Ca2RhCuGa in Imm2, at 0.5 GPa / HSE06 / V/N: 20.9 Å^3/atom
RuSn in Pm-3m / HSE06 / V/N: 16.3 Å^3/atom
CaY₂O₄ in #63 / r2SCAN / V/N: 14.1 Å^3/atom
CsClF₆ in #148 / LDA / V/N: 15.1 Å^3/atom